First-principles data

TiSi2 [Cmcm], freestanding [001]-oriented nanowire, 1.51 nm in diameter,, 45 atoms per repeat, as Ti15Si30; PBEsol on rescaled r2SCAN geometries; largest atomic moment, m_max 0.23 μ_B; minimum local magnetic moment (negative if antiparallel to the largest) -0.01 μ_B; Σμ_i over all atoms in the 45-atom cell 0.70 μ_B
Ta2N [P-3m1], freestanding [10-10]-oriented nanowire, 0.62 nm in diameter,, 12 atoms per repeat, as Ta8N4; PBEsol on rescaled r2SCAN geometries (remark: another spin state competes); largest atomic moment, m_max 0.05 μ_B; minimum local magnetic moment (negative if antiparallel to the largest) 0.00 μ_B; Σμ_i over all atoms in the 12-atom cell 0.34 μ_B